First-principles data

Q: What does HSE06 give for the (100) surface of Ga2Al3Sb5 (Imm2) (6.5 Å film)?
A: The conduction band minimum below the vacuum level is 4.61 eV.